{"compound": "amorphous InGaZnO4 of low density (5.53 g/cm³)", "system": "O atom (bonded to 1 In and 1 Ga at 1.80 to 2.00 Å), defect-free, quenched sample 6", "method": "r2SCAN", "remark": "such values missed their lab check; a learned potential made the glass", "¹⁷O quadrupolar coupling constant C_Q [MHz]": 4.85, "EFG asymmetry parameter η": 0.25}